Calculated properties

compound, symmetry, functional, result
KNaBa2V2O8, P-3m1, r²SCAN, atomic volume 16.1 Å3/atom
yttrium thiophosphate, P-1, r2SCAN+rVV10, calculated bandgap energy 2.37 eV
ZrNi2Cu2Al8, Fmmm, r²SCAN, ΔHf -0.47 eV atom⁻¹
EuPb2Bi2, P-3m1, r2SCAN+rVV10, atomic volume 36.4 Å3/atom